Simulation summary

When bulk InSb (F-43m) in which 6.25% of the indium sites are occupied by germanium (impurity density 9.0×10²⁰ cm⁻³) (periodic array of neutral dopants, at the undoped r2SCAN+rVV10 lattice, no spin-orbit coupling) is calculated with r²SCAN (remark: not checked against measurements; one dopant per cell can't show mixed charge states), the number of free electrons per dopant is 1.
We ran PBEsol on HSE06 geometries on Zn on Si's site next to interstitial Cr in diamond cubic Si (space group Fd-3m) (charge +1, spin 3/2, about C3v symmetry, nucleus: Si with 4 Si at 2.34 to 2.35 Å, 4.9 Å from the atom with the most spin, mean of 3 alike) (remark: may be spin-contaminated) and found that its net spin on the atom (in its Voronoi cell) is 0.018 electrons.
We ran optB88-vdW//rev-vdW-DF2 on the elementary step CHCCCHCHO* + O* → CHCCCHCO* + OH* on Ir(100) (remark: the same calculation in rev-vdW-DF2 missed its lab check) and found that its activation barrier from the separately adsorbed reactants is 1.18 eV.
When the reaction NMe2* → NMe* + CH3* (ligand's decomposition on a metal; following HNMe2 → NMe2* + H) on unpassivated Rh(111) surface (0.99 nm² cell) is calculated with r²SCAN+rVV10 (remark: not checked against measurements; r2SCAN+rVV10's magnetism here may be an artefact), the activation barrier is 1.60 eV and the reverse barrier is 1.76 eV.
We ran r²SCAN on Ga on P's site in zinc-blende GaP (space group F-43m) (net spin 1 μB at charge -1 and 0 μB at charge -2) (remark: from an extrapolated curve; such barriers missed their lab check, and real ones can be far lower) and found that its classical capture barrier from the configuration-coordinate curves (hole capture at charge -2) is 0.96 eV.
We ran transition-state theory with Eckart tunneling on ωB97M-V//ωB97X-D3(BJ) on the gas-phase abstraction Ti(N(CH3)2)3Cp + CH3 → Ti(CH3NCH2)(N(CH3)2)2Cp + CH4 (remark: not checked against measurements) and found that its log10 of the rate constant in cm³ molecule⁻¹ s⁻¹ (100 °C, high-pressure limit) is -17.7, its log10 of the rate constant in cm³ molecule⁻¹ s⁻¹ (200 °C, high-pressure limit) is -16.9, its log10 of the rate constant in cm³ molecule⁻¹ s⁻¹ (300 °C, high-pressure limit) is -16.3 and its log10 of the rate constant in cm³ molecule⁻¹ s⁻¹ (400 °C, high-pressure limit) is -15.9.
When the reaction Hf(NH2)Cp2Cl2* → HfCp2Cl2* + NH2* on Hf/N-terminated HfN(100) is calculated with harmonic transition-state theory on rev-vdW-DF2 (remark: this method missed its lab check on barriers; an adsorbate's ring lies on the surface, and has nearly left its metal), the log10 of the forward rate constant in s⁻¹ (200 °C) is -1.6, the log10 of the forward rate constant in s⁻¹ (300 °C) is 1.0 and the log10 of the forward rate constant in s⁻¹ (400 °C) is 2.8.
When the protolytic cleavage of a ligand from AlH(CH3)2 by CH3C(O)OH yielding Al(CH3C(O)O)(CH3)2 and H2 in the gas phase is calculated with CCSD(T)//ωB97X-D3(BJ), the reaction enthalpy at 298 K is -211.3 kJ/mol.
When ZrO2:Ba (6.25 cat%) in the monoclinic P21/c phase with compensating V_O on 3.12% of sites (clamped to the polar phase's (111) plane at -2% biaxial strain, in its own lowest orientation, one quasi-random Zr30Ba2O62 cell) is calculated with HSE06 on r²SCAN+rVV10 geometries (remark: not checked against measurements), the highest filled level relative to the polar Pca21 film's (aligned at the anions) is 0.00 eV and the lowest empty level relative to the polar Pca21 film's (aligned at the anions) is -0.04 eV.
We ran RPBE//r²SCAN+rVV10 on the reaction Cl(g) → Cl(surface) on initially clean ZrN(100) after adsorption of 2.4 Cl atoms per nm² (0.84 nm² cell) (remark: not checked against measurements) and found that its mean reaction energy (from zero up to this coverage) is -4.12 eV.
We ran r²SCAN on r²SCAN+rVV10 geometries on intact adsorbed HNEt2 on uncovered (0001) face of ruthenium (coverage 0.99 per nm²) and found that its work function with the adsorbate is 3.77 eV.
We ran LAK ΔSCF on r²SCAN geometries on an O atom (neighbours Ga at 1.82 Å (which has 4 O), Ga at 1.89 Å (5 O), Ga at 1.99 Å (5 O); 2.56 Å from the defect) at interstitial H (charge -1; as H on metal; nearest metals Ga at 1.5 Å, Ga at 2.5 Å, Ga at 3.0 Å, Ga at 3.1 Å and Ga at 3.3 Å) in amorphous In-Ga mixed oxide with a molar In-to-Ga ratio of 1:2 (remark: not checked against measurements; a learned potential made the glass; usually not the lowest form at this charge; without the cell's charged background, about 0.2 eV higher per unit of positive charge) and found that its core-level O 1s binding-energy shift (relative to its element's mean in the defect-free film) is -0.31 eV.